Simulation summary

1. ScPSe₂S₂ (space group P1̄): r2SCAN r2SCAN band gap before spin-orbit correction 1.49 eV
2. K₄ZrTe₄ (space group P4₂/nmc): r2SCAN r2SCAN band gap before spin-orbit correction 2.46 eV
3. TiP2S6 (space group Fdd2): r2SCAN r2SCAN band gap before spin-orbit correction 1.59 eV
4. Ag2CdCl4 (space group I-42m): r2SCAN r2SCAN band gap before spin-orbit correction 2.22 eV
5. Ra₂TeSe₂ (space group I4/mmm): r2SCAN r2SCAN band gap before spin-orbit correction 1.63 eV
6. Pb₃Bi₂O₈ (space group C2/m): r2SCAN r2SCAN band gap before spin-orbit correction 1.67 eV
7. C9H12N4O2S (space group C2/m): r2SCAN r2SCAN band gap before spin-orbit correction 2.86 eV
8. CaSbF5 (space group Cc): r2SCAN r2SCAN band gap before spin-orbit correction 5.18 eV
9. C₁₅H₉ClN₄O (space group P1̄): r2SCAN r2SCAN band gap before spin-orbit correction 2.04 eV
10. ZrTi2Ni4Sb4 (space group I-42m): r2SCAN r2SCAN band gap before spin-orbit correction 0.84 eV
11. Y2Ti2O5Se2 (space group I4/mmm): r2SCAN r2SCAN band gap before spin-orbit correction 0.56 eV
12. barium hexafluorostannate (space group Cmme): r2SCAN r2SCAN band gap before spin-orbit correction 5.54 eV